1. rhombohedral SrCaNiGa in #160: r²SCAN phonon-limited in-plane resistivity ρ_ab at 300 K 24.15 μΩ·cm, phonon-limited resistivity along the c axis at 300 K 38.04 μΩ·cm, electron-phonon coupling strength λ 0.489, mean free path of electrons at 300 K 5.924 nm
2. orthorhombic InGa3AlN5 in #44: GGA-PBEsol bulk modulus B 178 GPa